Computed values

1. Ni₃GaAs₃ in Pmn2₁: r²SCAN+rVV10 volume 14.5 Å³/atom